First-principles data

| Crystal | Case | Functional | Remark | Result |
|---|---|---|---|---|
| interstitial O near the interface of amorphous SiO2 on amorphous InGaZnO4 | 3.0 Å into the amorphous InGaZnO4 from interface 2, bonded to 1 In + 1 O at charge +1, bonded to 3 In at charge -2 | HISS | one site in one model; a metastable level in HSE06; not converged with the cell's size; its depth differs with its charge; the same calculation in HSE06 missed its lab check | -1/-2 trap level above the valence band edge of amorphous InGaZnO$_{4}$ 1.94 eV |
| V_O with added S near the a-HfO$_{2}$/a-InGaZnO$_{4}$ interface | 0.8 Å into the amorphous InGaZnO4 from interface 1 | TASK | one site in one model; a metastable level in HSE06; the glass itself may hold the carrier; the passivant doesn't stay bonded at the defect; includes a wider rearrangement of the stack; the same calculation in HSE06 missed its lab check | +4/+3 trap level above the valence band edge of amorphous InGaZnO$_{4}$ 2.30 eV |
| nitrogen substituting for oxygen near the interface of amorphous Al$_{2}$O$_{3}$ on amorphous InGaZnO$_{4}$ | 0.2 Å into the amorphous InGaZnO4 from interface 1 | DFT-r2SCAN | one site in one model; a metastable level in HSE06; the glass itself may hold the carrier; includes a wider rearrangement of the stack; the same calculation in HSE06 missed its lab check | +4/+3 trap level above the valence band edge of amorphous InGaZnO$_{4}$ 1.10 eV; +3/+2 trap level above the valence band edge of amorphous InGaZnO$_{4}$ 0.74 eV |